DFT results

| formula | symmetry | system | theory | calculated smallest direct gap [eV] |
|---|---|---|---|---|
| Mg2SSe | I-42d, tetragonal | (110) face, d_slab = 12.3 Å | HISS | 4.404 |
| MgCd4S2Te3 | R3m, rhombohedral | (11-20) face, d_slab = 4.4 Å | HSE06 | 3.047 |